Calculated properties

Sr2Mn2O5 (Pbam); r2SCAN meta-GGA; crystal density 5.40 g/cm3; energy relative to competing phases -24 meV/atom; E_coh per atom 5.33 eV atom⁻¹
CsI (Fm-3m); r2SCAN+rVV10; crystal density 3.82 g/cm3; E_coh per atom 2.88 eV atom⁻¹; vs measured: CsI (Pm-3m): cohesive energy 2.7 eV per atom (from formation heats); CsI (cubic, Pm-3m): density 4.51 g/cm³ (298 K)
Cs2Ca3I8 (P-1), spin polarization neglected; r2SCAN+rVV10; crystal density 3.64 g/cm3; E_coh per atom 3.32 eV atom⁻¹
KSbS2 (C2/c); r2SCAN+rVV10; crystal density 3.26 g/cm3; energy relative to competing phases -24 meV/atom; E_coh per atom 3.34 eV atom⁻¹; vs measured: density 3.26 g/cm³ (monoclinic, X-ray density)
Sc3Fe8Al (P3m1); r2SCAN meta-GGA; crystal density 5.94 g/cm3; energy relative to competing phases 43 meV/atom; E_coh per atom 4.56 eV atom⁻¹; electronic density of states at the Fermi level N(EF) 0.60 per eV per atom
ordered Cd0.8Zn0.2Te (I-4); r2SCAN+rVV10; crystal density 5.77 g/cm3; energy relative to competing phases 3 meV/atom; E_coh per atom 2.47 eV atom⁻¹
LiHoPd6O8 (Pm-3); r2SCAN+rVV10; crystal density 8.35 g/cm3; energy relative to competing phases 13 meV/atom
Cs2GeCl6 (Fm-3m); r2SCAN+rVV10; crystal density 3.50 g/cm3; energy relative to competing phases -62 meV/atom; E_coh per atom 3.24 eV atom⁻¹; vs measured: density 3.45 g/cm³ ((NH4)2PtCl6 type, single crystal)
A15 Mo3Ge (Pm-3n); r2SCAN meta-GGA; crystal density 9.96 g/cm3; energy relative to competing phases -85 meV/atom; E_coh per atom 5.35 eV atom⁻¹; electronic density of states at the Fermi level N(EF) 0.46 per eV per atom; vs measured: density 9.7 g/cm³ (cubic)
Y2IrO6 (P21/c); r2SCAN meta-GGA; crystal density 6.60 g/cm3; energy relative to competing phases 38 meV/atom; E_coh per atom 6.05 eV atom⁻¹
Ti2Nb3B6 (Cmmm); r2SCAN meta-GGA; crystal density 6.34 g/cm3; energy relative to competing phases 18 meV/atom; E_coh per atom 6.88 eV atom⁻¹; electronic density of states at the Fermi level N(EF) 0.20 per eV per atom
Sr3Al2P4 (C2/c); r2SCAN meta-GGA; crystal density 3.26 g/cm3; energy relative to competing phases -48 meV/atom; E_coh per atom 4.09 eV atom⁻¹
LaMo2O6 (P21); r2SCAN+U; crystal density 5.64 g/cm3; energy relative to competing phases 71 meV/atom
Fe5Si2B (I4/mcm); r2SCAN meta-GGA; crystal density 6.85 g/cm3; energy relative to competing phases 45 meV/atom; E_coh per atom 5.08 eV atom⁻¹; electronic density of states at the Fermi level N(EF) 0.71 per eV per atom
Cr2IrAl2B2 (Cmmm); r2SCAN meta-GGA; crystal density 8.42 g/cm3; energy relative to competing phases 24 meV/atom; E_coh per atom 5.40 eV atom⁻¹; electronic density of states at the Fermi level N(EF) 0.27 per eV per atom
Ti3Zn2Ga (Cmmm); r2SCAN+rVV10; crystal density 6.22 g/cm3; energy relative to competing phases 12 meV/atom; E_coh per atom 3.90 eV atom⁻¹; electronic density of states at the Fermi level N(EF) 0.42 per eV per atom
Eu2Mo2O7 pyrochlore; r2SCAN meta-GGA; crystal density 7.07 g/cm3; energy relative to competing phases 30 meV/atom; E_coh per atom 5.91 eV atom⁻¹; electronic density of states at the Fermi level N(EF) 1.07 per eV per atom
EuPdH3 (Pm-3m); r2SCAN meta-GGA; crystal density 7.98 g/cm3; energy relative to competing phases -33 meV/atom; E_coh per atom 3.25 eV atom⁻¹; electronic density of states at the Fermi level N(EF) 0.26 per eV per atom
halite (NaCl); r2SCAN+rVV10; crystal density 2.25 g/cm3; energy relative to competing phases -508 meV/atom; E_coh per atom 3.37 eV atom⁻¹; vs measured: density 2.165 g/cm³ (printed as relative density), cohesive energy 3.3 eV per atom (per NaCl pair, from experimental lattice energy, ionization energy and electron affinity)
hexagonal perovskite Ba5Nb4O15; r2SCAN meta-GGA; crystal density 6.24 g/cm3; energy relative to competing phases -42 meV/atom; E_coh per atom 6.48 eV atom⁻¹
Th3As2N2 (R-3m); r2SCAN meta-GGA; crystal density 9.18 g/cm3; E_coh per atom 6.55 eV atom⁻¹
Ga2Se3 (R-3c); r2SCAN meta-GGA; crystal density 5.80 g/cm3; energy relative to competing phases 218 meV/atom; E_coh per atom 3.14 eV atom⁻¹; electronic density of states at the Fermi level N(EF) 0.01 per eV per atom; vs measured: Ga2Se3 (phase not stated): cohesive energy 3.37 eV per atom (heats of formation)
Heusler Ni2MnSn (Fm-3m); r2SCAN meta-GGA; crystal density 8.86 g/cm3; energy relative to competing phases 11 meV/atom; E_coh per atom 4.19 eV atom⁻¹; electronic density of states at the Fermi level N(EF) 0.50 per eV per atom
In2AlSb3 (Imm2); r2SCAN+rVV10; crystal density 5.27 g/cm3; energy relative to competing phases 2 meV/atom; E_coh per atom 3.12 eV atom⁻¹